DFT results

We ran PET-MAD-S 1.6 (machine-learned potential) on Zr2MoN (P63/mmc) and found that its lowest optical phonon frequency at Γ (imaginary shown as negative) is -66.39 cm⁻¹.
We ran DFT (r2SCAN) on TiWAl₂ (No. 123) (on the lattice of TiCuAl2) and found that its lowest optical phonon frequency at Γ (imaginary shown as negative) is 166.4 cm⁻¹.